DFT results

Crystal  Space group  Case  Method  Remark  Result
SnAg2SSe2  Cmc21  (010)-oriented surface, 7.2 Å film  LDA  -  electron affinity 4.9 eV
AgSeF5  Cc  -  MVS  -  theoretical widest DOS gap near the Fermi level EF 3.752 eV; theoretical gap between the highest occupied and lowest unoccupied levels 3.752 eV
ordered MnP0.25Sb0.75  Pm  -  PBEsol  -  electronic DOS in a window of about ±0.4 eV centered on the Fermi energy 0.677 states/eV per atom; spin polarization P close to the Fermi level -34.69 %; maximum site-projected spin moment 2.216 Bohr magnetons
Pt4Si  P4/nmm  (100)-oriented surface, 3.9 Å film  HSE06  doubtful  electronic DOS in a window of about ±0.2 eV centered on the Fermi energy 0.415 states/eV per atom
monoclinic BaBiO3  C2/m  W substituting for Bi (site 2 of 2), 1 in 6  r²SCAN+D3(BJ)  -  substitution energy -5.4 eV
manganese(II) fluorosulfate  P-3  2D form, 3 layers  mTASK  -  net magnetization 0.5 Bohr magnetons per atom
Ti2GeN  P63/mmc  -  PBEsol  -  electronic DOS in a window of about ±0.4 eV centered on the Fermi energy 0.529 states/eV per atom
Pt9MnSc2  P4/mmm  neutral N in an interstitial position, 24-atom cell  HSE06  -  total magnetic moment per cell 11.9 Bohr magnetons; maximum site-projected spin moment 4.340 Bohr magnetons
Sn2Si7C  R3m  (11-20)-oriented surface, 5.8 Å film  r2SCAN  -  work function φ 4.9 eV
MgScZr2  P4mm  (110) surface, 11.1 Å film  HSE03  -  work function φ 3.5 eV
enargite-type Cu3SbS4  -  Be atom occupying a Cu lattice site (site 2 of 2), 1 in 12  r2SCAN  -  substitution energy -1.1 eV
Hf5Fe4Pd  P4/mmm  (101) surface, 9.1 Å film  r2SCAN  doubtful  net magnetization 0.0 Bohr magnetons per atom